DFT results

When La2Mg2Sb3 [C2/m, No. 12] is calculated with r²SCAN+rVV10, the heat of formation is -0.99 eV/atom.

Measurements on MgMoO4 (C2/m) find a formation enthalpy of -1400.1 kJ/mol, or -2.4185 eV/atom (298 K). We ran r²SCAN+U on wolframite-type magnesium molybdate and found that its heat of formation is -2.40 eV/atom.

We ran r²SCAN+rVV10 on Al2SiTe [I-42d, No. 122] and found that its heat of formation is -0.18 eV/atom.

When BC2V4 [Cmcm, No. 63] is calculated with r2SCAN, the heat of formation is -0.65 eV/atom.

When AgNbRb2Se4 [Fddd, No. 70] is calculated with r²SCAN+rVV10, the heat of formation is -1.08 eV/atom.

When Co4Ge7Ti4 [I4/mmm, No. 139] is calculated with r2SCAN, the heat of formation is -0.44 eV/atom.

We ran r²SCAN+rVV10 on IrLu2 [Pnma, No. 62] and found that its heat of formation is -0.81 eV/atom.

We ran r2SCAN on Be35PdO36 [Cm] and found that its heat of formation is -2.84 eV/atom.

When Ca3O12PbTi4 [Pm, No. 6] is calculated with r2SCAN, the heat of formation is -3.20 eV/atom.

We ran r²SCAN+rVV10 on Se6Ta2V [C2/m, No. 12] (nonmagnetic calculation) and found that its heat of formation is -0.88 eV/atom.

As measured, AlN (P63mc) has a formation enthalpy of -318 kJ/mol (298.15 K). We ran r²SCAN+rVV10 on 2H-aluminium nitride and found that its heat of formation is -1.69 eV/atom.

When EuErTe2 [R-3m] is calculated with r²SCAN+rVV10, the heat of formation is -1.73 eV/atom.

When scandium orthovanadate [P-1, No. 2] is calculated with r²SCAN+U, the heat of formation is -3.04 eV/atom.

When InPd2Pr [P63/mmc, No. 194] is calculated with r2SCAN, the heat of formation is -0.83 eV/atom.

We ran r2SCAN on AgErPb [P-62m, No. 189] and found that its heat of formation is -0.45 eV/atom.

We ran r²SCAN+U on double perovskite La2NiO6Ti and found that its heat of formation is -3.25 eV/atom.

When sulvanite-type copper tantalum telluride is calculated with r2SCAN, the heat of formation is -0.33 eV/atom.

We ran r²SCAN+rVV10 on Cl6MgZr [P-31c, No. 163] and found that its heat of formation is -2.20 eV/atom.

We ran HSE06 on MgN2Ti [R-3m, No. 166] and found that its heat of formation is -1.45 eV/atom.

When MgFe2O(AsO4)2 [Pnma] is calculated with r²SCAN+U, the heat of formation is -1.74 eV/atom.

We ran r²SCAN+rVV10 on NY2 [R-3m, No. 166] and found that its heat of formation is -1.28 eV/atom.

We ran r2SCAN on SrRuF6 [P-1] and found that its heat of formation is -2.87 eV/atom.

When AgCuIn2Sn2S8 [Imm2] is calculated with r2SCAN, the heat of formation is -0.57 eV/atom.

We ran r2SCAN on Hf4O32PbSr23 [Cmmm, No. 65] and found that its heat of formation is -3.11 eV/atom.

When GeO4Ti [I41md, No. 109] is calculated with r²SCAN+rVV10, the heat of formation is -2.59 eV/atom.

We ran r²SCAN+rVV10 on GaSbTeZn [R3m, No. 160] and found that its heat of formation is -0.34 eV/atom.

When CuLiTe [P4/nmm, No. 129] is calculated with r²SCAN+rVV10, the heat of formation is -0.58 eV/atom.

When CdTe2Zn [I-42d, No. 122] is calculated with r2SCAN, the heat of formation is -0.56 eV/atom.

We ran r2SCAN on Au4CaZn2 [I4/mmm, No. 139] and found that its heat of formation is -0.50 eV/atom.

When Hf3O32ReSr24 [Pm-3m, No. 221] is calculated with HSEsol, the heat of formation is -2.96 eV/atom.

When Mg3S16SnZn12 [I-43m, No. 217] is calculated with r2SCAN, the heat of formation is -1.02 eV/atom.

When PbSe3 [P21/m, No. 11] is calculated with r²SCAN+rVV10, the heat of formation is -0.24 eV/atom.